Calculated properties

When In replacing Al near the interface of an amorphous Al₂O₃ layer on amorphous InGa₃Zn₂O₈ (at a depth of 2.3 Å in amorphous Al₂O₃ from interface 2, 4-fold coordinated by O) is calculated with r²SCAN (remark: one site in one model; shallow levels aren't counted), the preferred charge state for a Fermi level at the valence band top of amorphous InGa₃Zn₂O₈ is 2 e and the stable charge state at the CBM of amorphous InGa₃Zn₂O₈ is 0.00 e.